DFT results

MgCd2ZnS4 (R3m, no. 160), neutral sulfur vacancy defect (next to 3 Mg and 1 Zn), 32-atom cell, from the pure elements; SCAN (remark: doubtful: it includes the strain energy of another functional's geometry); defect formation energy: 4.51 eV